Calculated properties

FeCoNi3 (Cm); MEAM (force field); v_t (polycrystal): 3.114 km s⁻¹; Debye temperature Θ_D from the average sound velocity: 463.0 K
(100) Cu1 S2 Y1 surface (Pnma), 13.3 Å thin film; DFT-HSE06; nearest-neighbor distance averaged over all atoms: 2.389 Å; vertical distance between the film's topmost and bottommost nuclei: 12.31 Å; shortest nearest-neighbor distance: 2.284 Å
Cd1 Hf1 N2 (P3m1); DFT-PBEsol; harmonic average of the effective mass of holes over crystal directions: 0.354 m_0
Ag1 Nb1 Rb2 S4, (010)-oriented film, approximately 14 Å thick, with O on the outermost S sites; DFT-PBEsol; ionization potential (IP): 4.44 eV
(10-10) Au3 Cu1 In2 Sn6 surface (P-3m1), 11.4 Å thin film; DFT-PBEsol; surface energy γ: 0.60 J/m²
(100) Rh2 Si1 Ti1 surface (I4/mmm), 5.9 Å thin film; r²SCAN+SOC; work function Φ: 4.29 eV
(110) Al1 In1 Pd2 surface (P4/mmm), 17.3 Å thin film; PET-OMat-S (machine-learned potential); surface energy γ: 0.92 J/m²
Ga1 P1 Se2 Te2 (P1); WC (remark: doubtful: it relaxed to a cell whose proportions differ from the given one's by over 8%); effective mass of electrons: 0.71 m_0
Ca4 N1 Pd2 (I4/mmm); HSE03; DOS near E_F (about ±0.2 eV): 0.425 states/eV per atom
Ag7In2Ga2Sn (Cmmm); BEEF-vdW; DOS near E_F (about ±0.4 eV): 0.315 states/eV per atom
(010) Cd1 Hg1 Se3 Zn1 surface (Cm), 8.4 Å thin film; DFT-HSE06; surface energy γ: 0.25 J/m²
(001) Hf2 N2 Ti1 surface (C2/m), 16.9 Å thin film; DFT-PBEsol; work function Φ: 3.16 eV
γ′-Ni3Al (Pm-3m), Re substituting for Ni, 1 in 24; DFT-r2SCAN; cell parameter a: 3.547 Å; mean distance between the dopant and its 12 nearest neighbours: 2.548 Å; relative change in volume per atom: 1.797 %
Al3 As4 Ga2 P1 (R3m), neutral antisite Al on the P sublattice, simulation box of 70 atoms; r²SCAN+D3(BJ)-ATM; calculated largest eigenvalue gap in the neighborhood of the Fermi level: 0.942 eV; calculated electronic gap between occupied and empty levels: 0.243 eV
La6 Rh1 Te2 (P-62m), Br substituting for Te, 16.7% Br doping; DFT-r2SCAN; DOS near E_F (about ±0.4 eV): 0.968 states/eV per atom
CuFeCoSn2 (Pmma); PET-OMat-S (machine-learned potential); average volume per atom: 15.7 Å^3/atom
Cu2 Si4 Ti1 Zr1 (P4mm), neutral antisite Cu on the Zr sublattice, simulation box of 32 atoms; DFT-r2SCAN; DOS near E_F (about ±0.4 eV): 0.346 states/eV per atom
Cs1 Li2 Sb1 (Pmmn), Bi substituting for Sb, on 1 of 8 sublattice sites; DFT-r2SCAN; calculated largest eigenvalue gap in the neighborhood of the Fermi level: 1.168 eV; calculated electronic gap between occupied and empty levels: 1.168 eV
RuCuPt3Al2 (I4mm); DFT-PBEsol; calculated VBM–CBM gap: 0.00 eV
Ti2AlO (P63/mmc), neutral Ti vacancy, 32-atom cell; WC; DOS near E_F (about ±0.4 eV): 0.605 states/eV per atom
C4 Si1 Ta1 Ti2 (P3m1), Ge substituting for C (next to 3 Si and 1 Ta), on 1 of 16 sublattice sites; DFT-PBEsol; DOS near E_F (about ±0.4 eV): 0.252 states/eV per atom
In4 S1 Se3, Ga substituting for In (site 1 of 4) in a sheet, 6.25% Ga doping; DFT-PBEsol (remark: doubtful); electron affinity χ: 4.41 eV
Ca2 Ir1 O6 Ru1 (C2/m); DFT-PBEsol (remark: doubtful); CaIrO3–CaRuO3 mixing energy (Cmcm endmembers as reference): 1.668 meV atom⁻¹
ScPd5Te (P4/mmm), neutral Sc vacancy, 28-atom cell, from the pure elements; optB88-vdW (remark: doubtful: it includes the strain energy of another functional's geometry); E_f: 4.16 eV